DFT results

Q: What does ωB97X-D3(BJ) give for gaseous GeCl2(SMe2)⁺ (doublet, cation of: dichloro(dimethyl sulfide)germanium)?
A: The Hirshfeld spin population on the dimethyl sulfide ligand is 0.14.